{"formula": "unsupported slab model of β-Ga2O3(001) built from 2 cation layers of the C2/m crystal", "case": "indices in the a, b, c = 12.2, 3.0, 5.8 Å setting, adsorbate-free", "xc": "LDA on r2SCAN+rVV10 geometries", "remark": "not checked against measurements; the film left that phase as it relaxed, and what it became depends on the search", "surface excess energy per unit area relative to the parent crystal, averaged over both sides [J/m2]": 1.087, "energy relative to the bulk β (C2/m) phase [meV per cation]": 631.8, "magnitude of the vacuum-level step across the film [eV]": 0.00}
{"formula": "hydroxylated m-HfO2(-111) with terminal and bridging OH coverages of 2.3 and 2.3 nm⁻²", "case": "Ta atom (in Cl4Ta; bonded to 4 Cl, and to 2 O of the surface) of the adsorbed product of the step O-H* + TaCl5 → O-TaCl4* + HCl, surface coverage 0.76 nm⁻²", "xc": "PBEsol ΔSCF on r2SCAN+rVV10 geometries", "remark": "its lab check passed, but had no case like this; its calibration, in a metal, may not carry over; the product may have lower forms; less sure for a transition metal in a compound", "Ta 4f7/2 XPS binding energy referred to the vacuum level of the surface before adsorption and calibrated to a single measured peak [eV]": 30.95}